crystal  symmetry  case  theory  remark  result
cubic strontium titanium trioxide  Pm-3m  -  r2SCAN  -  median ħω of optical transitions 6.219 eV
HfRuSi  P-6m2  -  r2SCAN  -  theoretical electronic band gap 0.00 eV
monoclinic AgAuP2O4  Pm  1/1 superlattice  r2SCAN+D3(BJ)  -  E_f -1.22 eV/atom
CdHgC2N4  R-3m  2 + 2 superlattice  LDA  doubtful: it includes the strain energy of another functional's geometry  E_f 0.14 eV/atom
La2AlFeO6  Fm-3m  1 + 1 superlattice  vdW-DF2  -  DOS near EF (about ±0.4 eV) 0.372 states/eV per atom; spin polarization near EF -92.82 %; highest spin moment of any atom 0.844 μ_B
orthorhombic SrPd2Al  Pmmn  -  MACE-MPA-0 (machine-learned potential)  -  E_f -0.76 eV/atom
tetragonal IrCo4  I4/m  -  WC  -  DOS near EF (about ±0.4 eV) 1.573 states/eV per atom; spin polarization near EF -9.80 %; highest spin moment of any atom 1.185 μ_B
tetragonal NbRu2Ti  P4/mmm  -  PBEsol  -  DOS near EF (about ±0.4 eV) 1.117 states/eV per atom; highest Γ-point phonon frequency of the simulation cell 259.5 1/cm